{"compound": "Ga4PBiSb2", "space_group": "Pmm2, No. 25", "method": "DFT-LDA", "elastic Debye temperature [K]": 266.6}
{"compound": "BaMg2O3", "space_group": "Immm, No. 71", "method": "GGA-PBEsol", "elastic Debye temperature [K]": 515.8}
{"compound": "Sn3Si3GeC3", "space_group": "Cm, No. 8", "method": "MACE-MPA-0 (machine-learned potential)", "elastic Debye temperature [K]": 335.6}
{"compound": "Sc3AlO6", "space_group": "R-3, No. 148", "method": "GGA-PBEsol", "elastic Debye temperature [K]": 719.5}
{"compound": "K2SrI4", "space_group": "C2/m", "method": "GGA-PBEsol", "elastic Debye temperature [K]": 96.88}
{"compound": "SrMg2As2", "space_group": "C2/m", "method": "PET-OMAD-S (machine-learned potential)", "elastic Debye temperature [K]": 342.0}
{"compound": "InAsO4", "space_group": "I41/amd", "method": "GGA-PBEsol", "elastic Debye temperature [K]": 446.5}
{"compound": "InTlAl3Sb5", "space_group": "Imm2, No. 44", "method": "GGA-PBEsol", "elastic Debye temperature [K]": 224.1}
{"compound": "CaGeTe2", "space_group": "R-3m, No. 166", "method": "GGA-PBEsol", "elastic Debye temperature [K]": 254.9}
{"compound": "Al4NP2As", "space_group": "Pm", "method": "GFN1-xTB (tight binding)", "elastic Debye temperature [K]": 432.7}
{"compound": "NaK2AgO2", "space_group": "I4/mmm, No. 139", "method": "GGA-PBEsol", "elastic Debye temperature [K]": 286.9}
{"compound": "Sc8Si3C3", "space_group": "C2, No. 5", "method": "PET-OMat-S (machine-learned potential)", "elastic Debye temperature [K]": 484.2}